Calculated properties

Q: What does PBEsol + Boltzmann transport with a constant mean free path give for D022 titanium trialuminide (space group #139) (structure optimized with r2SCAN) (remark: the same calculation in r2SCAN missed its lab check; a component's sign depends on the scattering that is assumed)?
A: The ordinary Hall effect (OHE) coefficient in a weak a-axis magnetic field at 295 K (negative for electrons) is 2.08 ×10⁻¹⁰ m³/C, the low-field ordinary Hall coefficient R$_{H}$ at 295 K for B ∥ c is 2.49 ×10⁻¹⁰ m³/C and the direction-averaged ordinary low-field Hall coefficient R$_{H}$ at 295 K (negative for electrons) is 2.22 ×10⁻¹⁰ m³/C.

Q: What does r2SCAN + Boltzmann transport with a constant relaxation time give for palladium cobalt oxide delafossite (structure optimized with r2SCAN) (remark: this method missed its lab check on Hall coefficients for a constant mean free path; the mean Hall coefficient's sign depends on the scattering that is assumed; so anisotropic that a polycrystal's value can lie far from the mean; numerically unsure, as it hardly conducts in one direction)?
A: The ordinary Hall effect (OHE) coefficient in a weak a-axis magnetic field at 295 K (negative for electrons) is 6.95 ×10⁻¹⁰ m³/C, the low-field ordinary Hall coefficient R$_{H}$ at 295 K for B ∥ c is -2.53 ×10⁻¹⁰ m³/C and the direction-averaged ordinary low-field Hall coefficient R$_{H}$ at 295 K (negative for electrons) is 3.79 ×10⁻¹⁰ m³/C.

Task: estimate the PBEsol + Boltzmann transport with a constant mean free path result for L12 Ir$_{3}$Nb (structure optimized with r2SCAN) (remark: the same calculation in r2SCAN missed its lab check).
Answer: low-field Hall coefficient R$_{0}$ at T = 295 K 1.03 ×10⁻¹⁰ m³/C

Task: estimate the PBEsol + Boltzmann transport with a constant relaxation time result for RhY$_{2}$Si$_{3}$ (space group #194) (structure optimized with r2SCAN) (remark: the same calculation in r2SCAN missed its lab check on Hall coefficients for a constant mean free path).
Answer: ordinary Hall effect (OHE) coefficient in a weak a-axis magnetic field at 295 K (negative for electrons) 3.90 ×10⁻¹⁰ m³/C, low-field ordinary Hall coefficient R$_{H}$ at 295 K for B ∥ c 29.4 ×10⁻¹⁰ m³/C and direction-averaged ordinary low-field Hall coefficient R$_{H}$ at 295 K (negative for electrons) 12.4 ×10⁻¹⁰ m³/C

Q: What does r2SCAN with spin–orbit coupling + Boltzmann transport with a constant mean free path give for Rh$_{2}$SrP$_{2}$ (space group #139) (structure optimized with r2SCAN) (remark: the same calculation in r2SCAN missed its lab check; the mean Hall coefficient's sign depends on the scattering that is assumed)?
A: The ordinary Hall effect (OHE) coefficient in a weak a-axis magnetic field at 295 K (negative for electrons) is -0.397 ×10⁻¹⁰ m³/C, the low-field ordinary Hall coefficient R$_{H}$ at 295 K for B ∥ c is -1.49 ×10⁻¹⁰ m³/C and the direction-averaged ordinary low-field Hall coefficient R$_{H}$ at 295 K (negative for electrons) is -0.761 ×10⁻¹⁰ m³/C.

Q: What does r2SCAN + Boltzmann transport with a constant mean free path give for Ga$_{4}$Cr (space group #229) (structure optimized with r2SCAN) (remark: this method missed its lab check; the mean Hall coefficient's sign depends on the scattering that is assumed; may not be converged)?
A: The low-field Hall coefficient R$_{0}$ at T = 295 K is 51.2 ×10⁻¹⁰ m³/C.

Task: estimate the r2SCAN with spin–orbit coupling + Boltzmann transport with a constant mean free path result for LaIrIn2 (space group Cmcm) (r2SCAN structure, axes a < c < b) (remark: the same calculation in r2SCAN missed its lab check; the mean Hall coefficient's sign depends on the scattering that is assumed).
Answer: ordinary Hall effect (OHE) coefficient in a weak a-axis magnetic field at 295 K (negative for electrons) -6.98 ×10⁻¹⁰ m³/C, ordinary Hall coefficient R$_{0}$ at 295 K in a weak field parallel to b (negative for electron-like carriers) 1.05 ×10⁻¹⁰ m³/C, low-field ordinary Hall coefficient R$_{H}$ at 295 K for B ∥ c -2.33 ×10⁻¹⁰ m³/C and direction-averaged ordinary low-field Hall coefficient R$_{H}$ at 295 K (negative for electrons) -2.75 ×10⁻¹⁰ m³/C

Task: estimate the r2SCAN + Boltzmann transport with a constant mean free path result for Heusler InPt$_{2}$Sc (structure optimized with r2SCAN) (remark: this method missed its lab check; the lattice has imaginary phonons at 295 K in one or more functionals; the bands' parts of the mean Hall coefficient nearly cancel, so unequal scattering could change even its sign).
Answer: low-field Hall coefficient R$_{0}$ at T = 295 K 0.386 ×10⁻¹⁰ m³/C

Task: estimate the r2SCAN with spin–orbit coupling + Boltzmann transport with a constant relaxation time result for Rh$_{3}$Ca$_{4}$H$_{12}$ (space group #229) (structure optimized with r2SCAN) (remark: the same calculation in r2SCAN missed its lab check on Hall coefficients for a constant mean free path; the mean Hall coefficient's sign depends on the scattering that is assumed).
Answer: low-field Hall coefficient R$_{0}$ at T = 295 K 0.393 ×10⁻¹⁰ m³/C

Q: What does PBEsol + Boltzmann transport with a constant relaxation time give for Rh$_{2}$LaSi$_{2}$ (space group #139) (structure optimized with r2SCAN) (remark: the same calculation in r2SCAN missed its lab check on Hall coefficients for a constant mean free path; a component's sign depends on the scattering that is assumed)?
A: The ordinary Hall effect (OHE) coefficient in a weak a-axis magnetic field at 295 K (negative for electrons) is 5.03 ×10⁻¹⁰ m³/C, the low-field ordinary Hall coefficient R$_{H}$ at 295 K for B ∥ c is 1.87 ×10⁻¹⁰ m³/C and the direction-averaged ordinary low-field Hall coefficient R$_{H}$ at 295 K (negative for electrons) is 3.98 ×10⁻¹⁰ m³/C.

Q: What does HSE06 + Boltzmann transport with a constant relaxation time give for Bi$_{2}$Ir (space group #14) (r2SCAN-optimized geometry with lattice parameters b < a < c) (remark: the same calculation in r2SCAN missed its lab check on Hall coefficients for a constant mean free path; without dispersion, so weakly bound layers or chains may lie too far apart; its Fermi surface is small, so slight doping could change this greatly; so anisotropic that a polycrystal's value can lie far from the mean)?
A: The direction-averaged ordinary low-field Hall coefficient R$_{H}$ at 295 K (negative for electrons) is 58.9 ×10⁻¹⁰ m³/C.

Q: What does HSE06 + Boltzmann transport with a constant mean free path give for SrAu5 (space group P6/mmm) (r2SCAN structure) (remark: the same calculation in r2SCAN missed its lab check)?
A: The ordinary Hall effect (OHE) coefficient in a weak a-axis magnetic field at 295 K (negative for electrons) is -2.35 ×10⁻¹⁰ m³/C, the low-field ordinary Hall coefficient R$_{H}$ at 295 K for B ∥ c is -4.62 ×10⁻¹⁰ m³/C and the direction-averaged ordinary low-field Hall coefficient R$_{H}$ at 295 K (negative for electrons) is -3.11 ×10⁻¹⁰ m³/C.

Q: What does r2SCAN with spin–orbit coupling + Boltzmann transport with a constant relaxation time give for HfSb (space group #63) (r²SCAN geometry, a < b < c setting) (remark: the same calculation in r2SCAN missed its lab check on Hall coefficients for a constant mean free path; the mean Hall coefficient's sign depends on the scattering that is assumed)?
A: The ordinary Hall effect (OHE) coefficient in a weak a-axis magnetic field at 295 K (negative for electrons) is -2.61 ×10⁻¹⁰ m³/C, the ordinary Hall coefficient R$_{0}$ at 295 K in a weak field parallel to b (negative for electron-like carriers) is 4.90 ×10⁻¹⁰ m³/C, the low-field ordinary Hall coefficient R$_{H}$ at 295 K for B ∥ c is -4.18 ×10⁻¹⁰ m³/C and the direction-averaged ordinary low-field Hall coefficient R$_{H}$ at 295 K (negative for electrons) is -0.628 ×10⁻¹⁰ m³/C.

Task: estimate the LAK + Boltzmann transport with a constant mean free path result for CuBi (space group Pmma) (r2SCAN structure, axes b < a < c) (remark: the same calculation in r2SCAN missed its lab check; without dispersion, so weakly bound layers or chains may lie too far apart; so anisotropic that a polycrystal's value can lie far from the mean).
Answer: ordinary Hall effect (OHE) coefficient in a weak a-axis magnetic field at 295 K (negative for electrons) 3.29 ×10⁻¹⁰ m³/C, ordinary Hall coefficient R$_{0}$ at 295 K in a weak field parallel to b (negative for electron-like carriers) -7.07 ×10⁻¹⁰ m³/C, low-field ordinary Hall coefficient R$_{H}$ at 295 K for B ∥ c 1.35 ×10⁻¹⁰ m³/C and direction-averaged ordinary low-field Hall coefficient R$_{H}$ at 295 K (negative for electrons) -0.811 ×10⁻¹⁰ m³/C

Q: What does r2SCAN + Boltzmann transport with a constant mean free path give for Ni$_{4}$HfAs$_{2}$ (space group #136) (structure optimized with r2SCAN) (remark: this method missed its lab check)?
A: The ordinary Hall effect (OHE) coefficient in a weak a-axis magnetic field at 295 K (negative for electrons) is 0.783 ×10⁻¹⁰ m³/C, the low-field ordinary Hall coefficient R$_{H}$ at 295 K for B ∥ c is -0.014 ×10⁻¹⁰ m³/C and the direction-averaged ordinary low-field Hall coefficient R$_{H}$ at 295 K (negative for electrons) is 0.517 ×10⁻¹⁰ m³/C.

Q: What does LAK + Boltzmann transport with a constant relaxation time give for hexagonal AlPdY (space group #189) (structure optimized with r2SCAN) (remark: the same calculation in r2SCAN missed its lab check on Hall coefficients for a constant mean free path; may not be converged; so anisotropic that a polycrystal's value can lie far from the mean)?
A: The ordinary Hall effect (OHE) coefficient in a weak a-axis magnetic field at 295 K (negative for electrons) is 1.97 ×10⁻¹⁰ m³/C, the low-field ordinary Hall coefficient R$_{H}$ at 295 K for B ∥ c is 0.179 ×10⁻¹⁰ m³/C and the direction-averaged ordinary low-field Hall coefficient R$_{H}$ at 295 K (negative for electrons) is 1.38 ×10⁻¹⁰ m³/C.

Q: What does HSE06 + Boltzmann transport with a constant mean free path give for Hg$_{4}$Pt (space group #229) (structure optimized with r2SCAN) (remark: the same calculation in r2SCAN missed its lab check)?
A: The low-field Hall coefficient R$_{0}$ at T = 295 K is 22.2 ×10⁻¹⁰ m³/C.

Q: What does r2SCAN + Boltzmann transport with a constant relaxation time give for Ir$_{3}$Zr$_{5}$ (space group #193) (structure optimized with r2SCAN) (remark: this method missed its lab check on Hall coefficients for a constant mean free path; so anisotropic that a polycrystal's value can lie far from the mean)?
A: The ordinary Hall effect (OHE) coefficient in a weak a-axis magnetic field at 295 K (negative for electrons) is 0.129 ×10⁻¹⁰ m³/C, the low-field ordinary Hall coefficient R$_{H}$ at 295 K for B ∥ c is -29.2 ×10⁻¹⁰ m³/C and the direction-averaged ordinary low-field Hall coefficient R$_{H}$ at 295 K (negative for electrons) is -9.65 ×10⁻¹⁰ m³/C.

Task: estimate the r2SCAN with spin–orbit coupling + Boltzmann transport with a constant relaxation time result for Ni$_{12}$Lu$_{2}$As$_{7}$ (space group #174) (structure optimized with r2SCAN) (remark: the same calculation in r2SCAN missed its lab check on Hall coefficients for a constant mean free path; so anisotropic that a polycrystal's value can lie far from the mean).
Answer: ordinary Hall effect (OHE) coefficient in a weak a-axis magnetic field at 295 K (negative for electrons) 3.44 ×10⁻¹⁰ m³/C, low-field ordinary Hall coefficient R$_{H}$ at 295 K for B ∥ c 13.2 ×10⁻¹⁰ m³/C and direction-averaged ordinary low-field Hall coefficient R$_{H}$ at 295 K (negative for electrons) 6.69 ×10⁻¹⁰ m³/C

Q: What does r2SCAN + Boltzmann transport with a constant mean free path give for CsCl-type CdCa (structure optimized with r2SCAN) (remark: this method missed its lab check; the bands' parts of the mean Hall coefficient nearly cancel, so unequal scattering could change even its sign)?
A: The low-field Hall coefficient R$_{0}$ at T = 295 K is 0.470 ×10⁻¹⁰ m³/C.

Task: estimate the LAK + Boltzmann transport with a constant mean free path result for SnZnLa (space group #194) (structure optimized with r2SCAN) (remark: the same calculation in r2SCAN missed its lab check; the mean Hall coefficient's sign depends on the scattering that is assumed).
Answer: ordinary Hall effect (OHE) coefficient in a weak a-axis magnetic field at 295 K (negative for electrons) -26.4 ×10⁻¹⁰ m³/C, low-field ordinary Hall coefficient R$_{H}$ at 295 K for B ∥ c -5.86 ×10⁻¹⁰ m³/C and direction-averaged ordinary low-field Hall coefficient R$_{H}$ at 295 K (negative for electrons) -19.5 ×10⁻¹⁰ m³/C

Task: estimate the HSE06 + Boltzmann transport with a constant mean free path result for LaCuSi (space group P63/mmc) (r2SCAN structure) (remark: the same calculation in r2SCAN missed its lab check; the mean Hall coefficient's sign depends on the scattering that is assumed; so anisotropic that a polycrystal's value can lie far from the mean).
Answer: ordinary Hall effect (OHE) coefficient in a weak a-axis magnetic field at 295 K (negative for electrons) -16.9 ×10⁻¹⁰ m³/C, low-field ordinary Hall coefficient R$_{H}$ at 295 K for B ∥ c -9.04 ×10⁻¹⁰ m³/C and direction-averaged ordinary low-field Hall coefficient R$_{H}$ at 295 K (negative for electrons) -14.3 ×10⁻¹⁰ m³/C

Task: estimate the HSE06 + Boltzmann transport with a constant mean free path result for hafnium lead carbide MAX phase (structure optimized with r2SCAN) (remark: the same calculation in r2SCAN missed its lab check; so anisotropic that a polycrystal's value can lie far from the mean).
Answer: ordinary Hall effect (OHE) coefficient in a weak a-axis magnetic field at 295 K (negative for electrons) -1.77 ×10⁻¹⁰ m³/C, low-field ordinary Hall coefficient R$_{H}$ at 295 K for B ∥ c -1.45 ×10⁻¹⁰ m³/C and direction-averaged ordinary low-field Hall coefficient R$_{H}$ at 295 K (negative for electrons) -1.67 ×10⁻¹⁰ m³/C

Q: What does LAK + Boltzmann transport with a constant relaxation time give for Sn$_{8}$Ba$_{3}$Li$_{4}$ (space group #12) (r2SCAN-optimized geometry with lattice parameters b < c < a) (remark: the same calculation in r2SCAN missed its lab check on Hall coefficients for a constant mean free path; a component's sign depends on the scattering that is assumed; so anisotropic that a polycrystal's value can lie far from the mean)?
A: The direction-averaged ordinary low-field Hall coefficient R$_{H}$ at 295 K (negative for electrons) is -12.0 ×10⁻¹⁰ m³/C.